Computed values

| compound | symmetry | case | method | remark | substitution energy [eV] |
|---|---|---|---|---|---|
| hexagonal As1 Rh6 Sb3 Sr1 | P6̄m2, No. 187 | substitutional Ru on the Rh site (11-fold site), 1 in 18 | r2SCAN | - | 0.58 |
| rhombohedral Ba1 La1 Te2 | R3m, No. 160 | substitutional Ca on the Ba site, 1 in 7 | r2SCAN | doubtful: it includes the strain energy of another functional's geometry | 0.76 |